Simulation summary

In2Ba (Imma) by DFT (r2SCAN) (remark: doubtful) -> total EPC strength λ 0.180, electronic mean free path at room temperature 14.72 nm
ZrCuPdAl (F-43m), on the lattice of ZrIrPdAl by DFT (r2SCAN) -> total EPC strength λ 0.590, electronic mean free path at room temperature 4.125 nm
MoHfN2 (Pmma) by DFT (r2SCAN) -> total EPC strength λ 0.286, electronic mean free path at room temperature 8.510 nm
Au2Sr (Fd-3m), in the unit cell of SrPd2 by DFT (r2SCAN) -> total EPC strength λ 0.479, electronic mean free path at room temperature 5.543 nm
WV3 (Cmcm) by DFT (r2SCAN) -> total EPC strength λ 0.754, electronic mean free path at room temperature 3.397 nm
Zr6PdIn (Pm-3) by DFT (r2SCAN) -> total EPC strength λ 0.739, electronic mean free path at room temperature 2.019 nm
Zn6Ru (Fm-3m) by DFT (r2SCAN) -> total EPC strength λ 0.496, electronic mean free path at room temperature 4.884 nm
SnTi3 (Pmmn), in the unit cell of Ti3Al by DFT (PBEsol) -> total EPC strength λ 0.648, electronic mean free path at room temperature 1.821 nm
MoReTaP3 (Cm) by DFT (r2SCAN) -> total EPC strength λ 0.322, electronic mean free path at room temperature 7.580 nm
GaSr2Ge (Amm2) by DFT (r2SCAN) (remark: doubtful) -> total EPC strength λ 0.270, electronic mean free path at room temperature 5.913 nm
HfNbB2 (Amm2), in the unit cell of NbWB2 by DFT (PBEsol) -> total EPC strength λ 0.274, electronic mean free path at room temperature 12.32 nm
ordered ZrIn0.5Al0.5 (Cmmm) by DFT (r2SCAN) -> total EPC strength λ 0.450, electronic mean free path at room temperature 6.481 nm
Pt2Ta (Cmcm) by DFT (PBEsol) -> total EPC strength λ 0.348, electronic mean free path at room temperature 8.059 nm
ZrNbW2N4 (Pmm2) by DFT (r2SCAN) -> total EPC strength λ 0.342, electronic mean free path at room temperature 6.496 nm
TiTa2C2 (Immm) by DFT (r2SCAN) -> total EPC strength λ 0.459, electronic mean free path at room temperature 5.455 nm
WHf (P21/m) by DFT (PBEsol) -> total EPC strength λ 0.695, electronic mean free path at room temperature 3.597 nm
NiCa4 (Pm-3m) by DFT (r2SCAN) -> total EPC strength λ 0.122, electronic mean free path at room temperature 20.49 nm
nickel titanium (Pnma) by DFT (r2SCAN) (remark: doubtful) -> total EPC strength λ 0.285, electronic mean free path at room temperature 5.181 nm
MoW2ZrSi8 (Pmmm) by DFT (r2SCAN) -> total EPC strength λ 0.216, electronic mean free path at room temperature 14.02 nm
VZr3N4 (Pmm2), in the unit cell of Zr3TiN4 by DFT (r2SCAN) -> total EPC strength λ 0.899, electronic mean free path at room temperature 1.968 nm
GaPdYMg (F-43m) by DFT (PBEsol) (remark: doubtful: two programs disagree under PBEsol) -> total EPC strength λ 0.899
InTi3N (Cmmm) by DFT (r2SCAN) -> total EPC strength λ 0.735, electronic mean free path at room temperature 2.192 nm
nickel diantimonide (Pnnm) by DFT (PBEsol) -> total EPC strength λ 0.279, electronic mean free path at room temperature 11.62 nm
ruthenium(IV) oxide (P42/mnm), shear strain of +1.12% between the [100] and [001] directions by DFT (r2SCAN) -> total EPC strength λ 0.624, electronic mean free path at room temperature 5.464 nm
AgLiMg2 (Fm-3m), in the unit cell of Mg2PtAg by DFT (r2SCAN) -> total EPC strength λ 0.222, electronic mean free path at room temperature 24.82 nm
rutile-type iridium dioxide, [110] axis strained uniaxially by -2% by DFT (r2SCAN) -> total EPC strength λ 0.163, electronic mean free path at room temperature 16.24 nm
TaNb6Ag (Pm-3) by DFT (r2SCAN) (remark: doubtful) -> total EPC strength λ 2.195, electronic mean free path at room temperature 0.762 nm
ZnPd2Pt (Pmmm) by DFT (r2SCAN) -> total EPC strength λ 0.467, electronic mean free path at room temperature 6.715 nm
Cu3AuCa2 (Cm) by DFT (r2SCAN) -> total EPC strength λ 0.210, electronic mean free path at room temperature 16.02 nm
NbZrW (Imma), on the lattice of NbVW by DFT (PBEsol) -> total EPC strength λ 0.577, electronic mean free path at room temperature 3.862 nm
ordered Zr0.5Ti0.5GeSi (C2) by DFT (r2SCAN) -> total EPC strength λ 0.376, electronic mean free path at room temperature 9.609 nm
Ti3PtB4 (Pmmm), on the lattice of V3PtB4 by DFT (PBEsol) -> total EPC strength λ 0.849, electronic mean free path at room temperature 5.465 nm